Compound; Symmetry; Case; Theory; Remark; Mean electron mass [m_e]
Al2SiS; #122; -; GGA-PBEsol; -; 0.33
CsKLi2TiSe4; P2; -; LMBJ; doubtful; 2.26
FrAsH; #12; -; GGA-PBEsol; doubtful: the gap is so narrow that the bands may be inverted; 0.29
MoTe2; P-6m2; sheet, 1 layer; HSE; -; 0.45
RbCl3; P-1; -; EV93; doubtful; 0.75
Ca4Sn2S3O5; #6; -; r²SCAN; -; 0.35
Sr2LaTaO6; C2/m; -; SCAN; -; 0.78
Be2Si2As3P; #5; -; LDA; -; 0.35
Al5P4Sb; #82; -; GGA-PBEsol; doubtful; 0.32
Al5GaS6; #8; -; TASK; doubtful; 1.02
LiTaO2; #194; -; TASK; -; 1.44
Sr3CaS2Cl4; #6; -; r2SCAN+D3(BJ); doubtful; 0.73
ScGa2CrO6; #146; -; mBJ; doubtful; 3.16
InSbSe; #6; two-dimensional (2D) nanosheet, 1 ML; rVV10; -; 0.20
YBO2Se; Cmc21; -; GGA-PBEsol; -; 1.47
ZnHgGe2P3As; P1; -; HSE12; -; 0.10
Li5CuO4; #12; -; mBJ; -; 1.38
CsPbAs; #160; -; GGA-PBEsol; doubtful: it relaxed to a cell whose proportions differ from the given one's by over 8%; 0.44
Zn3STe2; #44; -; BEEF-vdW; -; 0.11
Li2Ga2SeTe3; #5; -; HSE; doubtful; 0.26
CsAuClF2; C2/m; -; WC; doubtful; 6.40
CdMg2ZnTe4; Pmm2; -; optB88-vdW; -; 0.13
BaBi2F12; #2; two-dimensional (2D) nanosheet, 1 ML; HSE06+D3(BJ); -; 1.20
ZnAlPS; #160; -; r²SCAN; doubtful; 0.37